When the reaction (O)2Si(OEt)2* + H2O → (O)2Si(OH)(OEt)* + EtOH (co-reactant's ligand exchange; following O-H* + Si(OEt)4 → O-Si(OEt)3* + EtOH and then O-H* + O-Si(OEt)3* → (O)2Si(OEt)2* + EtOH; the grafted Si is bonded to two O of the surface) on OH-terminated amorphous SiO<sub>2</sub> (4.1 OH nm⁻²) (simulation cell of area 1.45 nm²) is calculated with transition-state theory on HSE06-D3(BJ)//r²SCAN+rVV10 with a CCSD(T) cluster correction (remark: r2SCAN+rVV10 missed its lab check on barriers; one patch of a glass that a learned potential made), the log10(k/s⁻¹) from the adsorbed state at 300 °C is -1.3 and the log10(k/s⁻¹) from the adsorbed state at 400 °C is 0.3.

When the reaction N-SiCl3* + NH2 → N-SiCl2(NH2)* + Cl (ligand's substitution by a radical; following N-H* + SiCl4 → N-SiCl3* + HCl; the grafted Si is bonded to one NH of the surface) on β-Si<sub>3</sub>N<sub>4</sub>(0001) surface with 6.0 NH<sub>2</sub>/nm² and 6.0 NH/nm² (surface supercell of 1.50 nm²) is calculated with transition-state theory on HSE06-D3(BJ)//r²SCAN+rVV10 with a ωB97M-V cluster correction (remark: not checked against measurements; its electronic state is in doubt; the products lie above the transition state), the log₁₀ of the first-order rate constant for crossing the barrier from the start of the path, in s⁻¹, at 300 °C is 7.9 and the log₁₀ of the first-order rate constant for crossing the barrier from the start of the path, in s⁻¹, at 400 °C is 8.4.

When the reaction CH3* + H* → CH4(g) (recombinative desorption) at two bonded surface atoms (In-CH3 and As-H) on otherwise unpassivated GaAs(110) surface (surface supercell of 1.35 nm²) is calculated with transition-state theory on ωB97M-V//r²SCAN+rVV10 (remark: r2SCAN+rVV10 missed its lab check on barriers; a higher saddle may lie on the way), the log10 of the rate coefficient for crossing the barrier, in s⁻¹, at 400 °C is -0.6, the log10 of the rate coefficient for crossing the barrier, in s⁻¹, at 550 °C is 1.9 and the log10 of the rate coefficient for crossing the barrier, in s⁻¹, at 700 °C is 3.6.

When the reaction Ga(CH3)3(g) + H* → Ga(CH3)2* + CH4(g) (exchange with a surface group; the two bonds swap partners) at a surface Ge atom next to Ge on H-passivated Si(001)-2×1 (simulation cell of area 2.36 nm²) is calculated with transition-state theory on rev-vdW-DF2//r²SCAN+rVV10 (remark: not checked against measurements), the log10(k/s⁻¹) from the adsorbed state at 800 °C is 8.1 and the log10(k/s⁻¹) from the adsorbed state at 1000 °C is 8.7.

We ran transition-state theory on RPBE//r²SCAN+rVV10 on the etch step HF(g) → F (on 1 Zr) + H (on 1 O) (HF splitting its H-F bond, starting over Zr and O) on hydroxylated monoclinic ZrO2(-111), with 2.3 terminal OH, 2.3 bridging OH and 2.3 H2O per nm² (1.33 nm² cell) (remark: not checked against measurements) and found that its log10(k/s⁻¹) for barrier crossing from the adsorbed state at 25 °C is 11.4, its log10(k/s⁻¹) for barrier crossing from the adsorbed state at 250 °C is 11.9 and its log10(k/s⁻¹) for barrier crossing from the adsorbed state at 600 °C is 12.1.

We ran transition-state theory on RPBE//r²SCAN+rVV10 on the reaction CH3* + H* → CH4(g) (recombinative desorption) at two bonded surface atoms (Ga-CH3 and P-H) on otherwise clean GaP(110) (1.25 nm² cell) (remark: r2SCAN+rVV10 missed its lab check on barriers; a higher saddle may lie on the way) and found that its log_10 of the elementary rate constant k in s⁻¹ for passage over the barrier at T = 400 °C is 0.0, its log_10 of the elementary rate constant k in s⁻¹ for passage over the barrier at T = 550 °C is 2.3 and its log_10 of the elementary rate constant k in s⁻¹ for passage over the barrier at T = 700 °C is 3.9.

We ran transition-state theory on r²SCAN+rVV10 on the reaction SiCl4 → SiCl3* + Cl* (dissociative adsorption) on bare Ge(100) with asymmetric dimers in a p(2×2) arrangement (surface supercell of 1.28 nm²) (remark: this method missed its lab check on barriers) and found that its log10(k/s⁻¹) from the adsorbed state at 300 °C is 8.4 and its log10(k/s⁻¹) from the adsorbed state at 400 °C is 8.9.

When the reaction O-H* + O-TaCl4* → (O)2TaCl3* + HCl (later ligand exchange; following O-H* + TaCl5 → O-TaCl4* + HCl; the grafted Ta is bonded to one O of the surface; one surface proton has also moved) on amorphous Ta<sub>2</sub>O<sub>5</sub> surface with an OH density of 4.7 nm⁻² (surface supercell of 1.27 nm²) is calculated with transition-state theory on ωB97M-V//r²SCAN+rVV10 (remark: r2SCAN+rVV10 missed its lab check on barriers; may be largely strain; one patch of a glass that a learned potential made), the log10 of the rate coefficient for crossing the barrier, in s⁻¹, at 100 °C is 3.1, the log10 of the rate coefficient for crossing the barrier, in s⁻¹, at 200 °C is 5.0, the log10 of the rate coefficient for crossing the barrier, in s⁻¹, at 300 °C is 6.3 and the log10 of the rate coefficient for crossing the barrier, in s⁻¹, at 400 °C is 7.2.

When the reaction OH* + NH3 → NH2* + H2O (surface group's replacement) on rutile SnO<sub>2</sub>(110), hydroxylated with 4.7 terminal OH/nm² and 4.7 bridging OH/nm² (surface supercell of 1.29 nm²) is calculated with transition-state theory on HSE06-D3(BJ)//r²SCAN+rVV10 (remark: not checked against measurements; sensitive to the slab's thickness), the log10(k/s⁻¹) from the adsorbed state at 300 °C is -7.8 and the log10(k/s⁻¹) from the adsorbed state at 400 °C is -4.8.

When the reaction O-SnI3* + H2O → O-SnI2(OH)* + HI (co-reactant's ligand exchange; following O-H* + SnI4 → O-SnI3* + HI; the grafted Sn is bonded to one O and one OH of the surface) on hydroxylated bixbyite In<sub>2</sub>O<sub>3</sub>(111) with 3.4 bridging OH/nm² (surface supercell of 1.78 nm²) is calculated with transition-state theory on ωB97M-V//r²SCAN+rVV10 (remark: r2SCAN+rVV10 missed its lab check on barriers; a higher saddle may lie on the way; a lower path may exist; the barrier may be largely the molecule's release from another site; the products lie above the transition state), the log10(k/s⁻¹) from the adsorbed state at 400 °C is 2.8.